Calculated properties

Calculations on intermetallic Sc4AgCu2Zn in R-3m, No. 166 with r2SCAN yield a mean density of states in a window of roughly ±0.4 eV centred on E_F of 0.755 states/eV per atom.

With r2SCAN, we obtain for intermetallic Ta4W3Ir in Pmmm, No. 47 a mean density of states in a window of roughly ±0.4 eV centred on E_F of 0.490 states/eV per atom.

Calculations on a cadmium substitutional on gallium in calcium rhodium gallium germanide CaRh2GaGe in I4mm, No. 107 (1 in 5) with HSE06 yield a mean density of states in a window of roughly ±0.4 eV centred on E_F of 0.333 states/eV per atom.

Calculations on a neutral yttrium-on-iridium antisite in intermetallic Mg3Y4Ir in P4/mmm, No. 123 (32-atom cell) with HSE03 yield a mean density of states in a window of roughly ±0.4 eV centred on E_F of 0.763 states/eV per atom.

With PBEsol, we obtain for a scandium substitutional on erbium in elpasolite ErNaCs2Cl6 (1 in 4) (remark: doubtful: the cells may be in different spin or electronic states, so their differences needn't come from the stated change) a mean density of states in a window of roughly ±0.4 eV centred on E_F of 0.314 states/eV per atom.

Calculations on a platinum substitutional on palladium (next to 2 Au and 10 Pd) in intermetallic Pd7Au in Fm-3m, No. 225 (1 in 28) with PBEsol yield a mean density of states in a window of roughly ±0.4 eV centred on E_F of 1.531 states/eV per atom.

With r2SCAN, we obtain for a neutral missing tantalum atom (15-fold site) in intermetallic Ta4Co3 in P6/mmm, No. 191 (28-atom cell) a mean density of states in a window of roughly ±0.4 eV centred on E_F of 0.950 states/eV per atom.

Calculations on Hf4C2SbAs in P-6m2 with PBEsol yield a mean density of states in a window of roughly ±0.4 eV centred on E_F of 0.414 states/eV per atom.

Calculations on a neutral Zn-on-Ag antisite (site 2 of 3) in Sr2Ag4Zn3In in P-4m2 (30-atom cell) with rev-vdW-DF2 yield a mean density of states in a window of roughly ±0.4 eV centred on E_F of 0.478 states/eV per atom.

Calculations on the titanium platinum silicide TiPtSi in P63mc, No. 186 with optB88-vdW yield a mean density of states in a window of roughly ±0.4 eV centred on E_F of 0.435 states/eV per atom.

With HISS, we obtain for Y6Au5Sn in Cmmm a mean density of states in a window of roughly ±0.4 eV centred on E_F of 0.447 states/eV per atom.

With mBEEF, we obtain for Ga substituting for Ni in ZrNi2Si2 in I4/mmm (1 in 10) a mean density of states in a window of roughly ±0.4 eV centred on E_F of 0.447 states/eV per atom.

Calculations on an arsenic substitutional on antimony in Ba2SbTe5 in I4mm, No. 107 (1 in 4) with r2SCAN yield a mean density of states in a window of roughly ±0.4 eV centred on E_F of 0.242 states/eV per atom.

Calculations on a neutral Te vacancy in La6IrTe2 in P31m (27-atom cell) with PBEsol yield a mean density of states in a window of roughly ±0.4 eV centred on E_F of 1.106 states/eV per atom.

Calculations on a neutral As vacancy (next to 2 Hf, 3 La and 1 Zn) in LaZnHfAs3 in P21/m (24-atom cell) with PBEsol yield a mean density of states in a window of roughly ±0.4 eV centred on E_F of 0.216 states/eV per atom.

With OFR2, we obtain for a neutral missing phosphorus atom in ordered AlP0.5As0.5 in C2/m, No. 12 (32-atom cell) a mean density of states in a window of roughly ±0.4 eV centred on E_F of 0.146 states/eV per atom.

With PBEsol, we obtain for La3PS2 in C2/m, No. 12 a mean density of states in a window of roughly ±0.4 eV centred on E_F of 0.438 states/eV per atom.

With rSCAN, we obtain for NbTi3Ge5Si3 in P2, No. 3 a mean density of states in a window of roughly ±0.4 eV centred on E_F of 0.297 states/eV per atom.

Calculations on the neutral oxygen interstitial in Pt2TaS3Se3 in P3m1, No. 156 (36-atom cell) with r2SCAN yield a mean density of states in a window of roughly ±0.4 eV centred on E_F of 0.146 states/eV per atom.

With HISS, we obtain for the neutral hydrogen interstitial in indium telluride In3Te in R-3m, No. 166 (28-atom cell) a mean density of states in a window of roughly ±0.4 eV centred on E_F of 0.334 states/eV per atom.

Calculations on a scandium substitutional on yttrium in yttrium copper silicide YCuSi in P63/mmc, No. 194 (1 in 8) with r2SCAN+SOC yield a mean density of states in a window of roughly ±0.4 eV centred on E_F of 0.411 states/eV per atom.

With HISS, we obtain for intermetallic NbMo2Rh in Ama2, No. 40 a mean density of states in a window of roughly ±0.4 eV centred on E_F of 0.763 states/eV per atom.

With rVV10, we obtain for Zr4Pt8S12AsSe11 in P3m1 a mean density of states in a window of roughly ±0.4 eV centred on E_F of 0.184 states/eV per atom.

Calculations on Cd substituting for Al in Al2C in P-3m1 (1 in 18) with HISS yield a mean density of states in a window of roughly ±0.4 eV centred on E_F of 0.134 states/eV per atom.